{"compound": "freestanding (100)-oriented tetragonal HfO2 (P42/nmc) thin film with a thickness of 8 cation layers", "system": "orientation given for a 3.6 × 3.6 × 5.2 Å bulk cell, 1 × 2 nitrogen atoms replacing 1 × 3 oxygen atoms per 37 Å² cell on each face", "method": "PBEsol on r²SCAN+rVV10 geometries", "remark": "not checked against measurements; it may have no barrier to the lower form; rough, as the bare film leaves this phase; only metastable", "total energy change from the clean film per replacement of 3 O by 2 N, with NH3 uptake and H2O release (exothermic if negative) [eV]": 4.637}
{"compound": "electron-impact cracking of HfF4(NH3) gas to HfF3(NH3)⁺ + F + 2e⁻", "method": "PBE0-D3(BJ)//ωB97X-D3(BJ)", "remark": "not checked against measurements", "thermochemical threshold at 0 K [eV]": 12.70}